First-principles data

| Formula | Symmetry | System | Theory | Remark | Result |
|---|---|---|---|---|---|
| Hf2GaAl3 | R-3m | - | HSE03 | without LO-TO splitting | highest Γ-point phonon frequency 474 cm^-1 |
| Be6CdHgTe8 | F-43m | - | r2SCAN-L | - | 50th-percentile optical transition energy 4.939 eV |
| Fe2CoPt3 | Cmmm | at 5 GPa | r2SCAN | - | a 3.805 Å; b lattice parameter 11.46 Å; cell parameter along the c axis 7.406 Å; mass per unit volume 15.55 g cm⁻³; average nearest-neighbor distance 2.644 Å; smallest first-neighbour distance of platinum 2.632 Å |
| LuInO3 | R3c | on the lattice of LuBiO3 | r2SCAN | - | c33 141.1 GPa; c44 42.99 GPa; Hill-averaged Poisson ratio 0.233; longitudinal sound velocity vl (polycrystalline) 4.377 km/s; transverse sound velocity vt of the polycrystalline aggregate 2.584 km/s; θD from elastic constants 343.8 K |